DFT results

P substituting for Si at the (111) twin boundary in MnP-type NiSi, one solute atom per 1.14 nm² by DFT-PBEsol (remark: not checked against measurements) -> min E_seg vs. substitutional solute in bulk NiSi (E_seg < 0: segregation favored) -0.38 eV
aqueous oxidation of the Si-Sb bond of Si(OH)3-SbH2 (a cluster model of antimony-doped silicon) by peracetic acid, oxidation by a one-step mechanism, 1 mol dm⁻³ etchant, 3 explicit water molecules added by r2SCAN-D4/SMD//B3LYP-D4 (remark: this method missed its lab check) -> ΔGRC relative to isolated reactants (T = 25 °C) 16.6 kJ/mol, Gibbs energy barrier ΔG‡ from separated reactants, new Si-O and Sb-O bonds, cleaved Si-Sb and O-O bonds and H transfer, 25 °C 55.3 kJ/mol, Gibbs energy ΔG of the post-reactive complex relative to the reactants at infinite separation (25 °C) -414.3 kJ/mol
loss of a C atom from CCCHCHCC* to the Rh(100) surface, leaving CCHCHCC* + C* by RPBE//rev-vdW-DF2 (remark: not checked against measurements) -> ΔE of reaction with adsorbates at infinite separation -0.21 eV
Li+Ta co-substituted GaN in the zinc blende structure (cation site fractions: Li 16.7%, Ta 16.7%), stress-free, Ga32Li8Ta8N48 SQS supercell, one configuration by DFT-PBEsol (remark: not checked against measurements) -> energy relative to the wurtzite phase -23.6 meV per formula unit
IM2 (aqueous Si–Ge cleavage by OH⁻, Si(OH)3-Ge(GeH3)3 cluster model of SiGe), 3 further explicit waters, etchant at 1 mol/L, associative path; at this point: with the bond broken and a new group on the center by B3LYP-D4/C-PCM -> d(Si–Ge) for the bond to the leaving group 4.291 Å
diamond cubic Si in Fd-3m, Au on Si's site next to Ga on Si's site, net spin 2 μB at charge 0 and 1 μB at charge -1 by HSE06 + one-dimensional multiphonon theory (remark: the spin is unsure; from an extrapolated curve; other routes probably dominate; such values missed their lab check badly, and real capture can be far faster) -> direct multiphonon hole capture cross-section at 450 K, charge state -1 2.6e-19 cm², hole capture coefficient Cp at 300 K by direct multiphonon capture, initial charge state -1 4.3e-14 cm³/s, Ea of the hole-capture cross-section σp(T) around 300 K (initial charge state q = -1) 0.31 eV
α-cristobalite SiO2(101) with 4.9 single silanols per nm², band of the Si-O stretch of O bonded to Hf and Si (mixed with the Hf-O stretch of O bonded to Hf and Si; one mode per cell) at the reacting site after the step O-H* + Hf(OiPr)4 → O-Hf(OiPr)3* + iPrOH, 1.6 nm² cell by rev-vdW-DF2 (remark: not checked against measurements; the product may have lower forms) -> infrared band strength per cell for out-of-plane polarisation 260 km/mol
wurtzite AlN, zinc-vacancy pair (Zn_Al–V_N), charge +1, spin 1/2, about Cs symmetry, nucleus: N with 4 Al at 1.84 to 1.92 Å, 1.84 Å from the atom with the most spin, mean of 2 alike by DFT-HSE06 -> ¹⁴N principal hyperfine coupling constant (smallest in magnitude) 3.80 MHz, principal component of A(¹⁴N) with the second-largest magnitude 3.83 MHz, largest-magnitude principal component of the nitrogen-14 hyperfine interaction 7.63 MHz, core contribution to A_iso(¹⁴N) -1.08 MHz